DFT results

trigonal WNbSiC3 (P3m1, no. 156), ε_biax = -0.8% in the (10-10) plane; PET-OMat-S (machine-learned potential); strain energy: 1.654 meV per atom; avg. in-plane stress (+ = tension): -2.735 GPa
cubic Li6PO5F (F-43m, no. 216); BLYP (remark: doubtful); harmonic average of the effective mass of holes over crystal directions: 4.338 m_e
hexagonal GaPd2Mg (P63/mmc, no. 194); r²SCAN+D3(BJ)-ATM; electronic density of states near the Fermi level (within about 0.2 eV): 0.401 states/eV per atom
3R-tantalum(IV) selenide (R3m, no. 160), at p = 4 GPa; HSE06+D3(BJ); electronic density of states near the Fermi level (within about 0.2 eV): 0.588 states/eV per atom; Fermi-surface average of vF: 3.798 10⁵ m/s
rhombohedral F (elemental fluorine) (R-3m, no. 166), at p = 2 GPa; HSE06+D3 (remark: doubtful: two programs disagree under rVV10); calculated electronic band gap: 5.74 eV
Au2InSn2Sb (P-4m2); optB88-vdW; electronic density of states near the Fermi level (within about 0.4 eV): 0.427 states/eV per atom
monoclinic TiZr2SSe5 (Cm, no. 8), at p = 2 GPa; r2SCAN (remark: doubtful: the gap is so narrow that the bands may be crossed or inverted); calculated minimum vertical band gap: 0.340 eV
Bi2Te3-type In2Te3 (R-3m), +4.5% uniaxial strain along [11-20]; optB88-vdW (remark: without LO-TO splitting); highest Γ-point phonon frequency: 134 cm-1
Mo2W3N5 (P-6m2); PET-MAD-S 1.6 (machine-learned potential); Voigt–Reuss–Hill shear modulus: 119.7 GPa; Hill Young's modulus EH: 318.9 GPa; single-crystal elastic constant C11: 499.1 GPa; single-crystal elastic constant C12: 197.4 GPa; single-crystal elastic constant C13: 221.0 GPa; single-crystal elastic constant C33: 587.2 GPa
trigonal SiWCN (P3m1, no. 156); PBEsol; lowest ω_opt(Γ) (< 0 if imaginary): 161.7 cm-1
triclinic Ga4In2NP4As (P1, no. 1); LDA; ΔE_mix vs. R3 In6NP4As and R3 Ga6NP4As: -4.565 meV per atom
rhombohedral NbTiHfSe6 (R3, no. 146); rVV10; electronic density of states near the Fermi level (within about 0.4 eV): 0.511 states/eV per atom; Voigt–Reuss–Hill shear modulus: 24.45 GPa; Hill Young's modulus EH: 60.68 GPa; highest Γ-point phonon frequency of the simulation cell: 260.8 cm-1; ΔE_mix vs. R-3 Hf2NbSe6 and R-3 Ti2NbSe6: 5.711 meV per atom; polycrystalline Poisson's ratio ν (Hill average): 0.241
orthorhombic Sn2Rh2Ca (Fmmm, no. 69); optPBE-vdW; electronic density of states near the Fermi level (within about 0.4 eV): 0.477 states/eV per atom
orthorhombic Ni2LaCaSi4 (Amm2, no. 38), at p = 4 GPa; PET-MAD-S 1.6 (machine-learned potential); V/N: 16.6 Å³ per atom
monoclinic In3Se2 (C2/m, no. 12); r2SCAN; V/N: 27.0 Å³ per atom
tetragonal ordered Ge0.25Si0.75 (P-4m2, no. 115), ε_biax = +1.5% in the (001) plane; HSE06; calculated electronic band gap: 0.89 eV
hexagonal Cu2Rh (P-62m, no. 189); r2SCAN; net spin moment: 0.18 μB/atom
Sr3CaBr8 (I4/mmm), +3% uniaxial strain along [001], other dimensions held; HSE06; calculated electronic band gap: 5.02 eV
monoclinic Pt3Co (C2/m, no. 12), ε_biax = +3.6% in the (001) plane; r2SCAN (remark: without LO-TO splitting); highest Γ-point phonon frequency: 195 cm-1
Cd4ZnS4Te (Imm2); r²SCANh; calculated minimum vertical band gap: 1.498 eV
Mg2CdZnS4 (P-42m); PBE0-1/3; calculated electronic band gap: 4.72 eV
Na2TaBiO6 (Fm-3m); r2SCAN; mass per unit volume: 6.752 g/cc; mean nearest-neighbor separation: 2.153 angstrom; lattice parameter a: 8.058 angstrom; average nearest-neighbor distance at the 12-coordinate Na site: 2.849 angstrom
orthorhombic ordered Sc0.625Al0.375N (Pmmm, no. 47); PBEsol; V/N: 10.2 Å³ per atom
rhombohedral AlGeS2 (R-3m, no. 166); HISS; calculated electronic band gap: 0.00 eV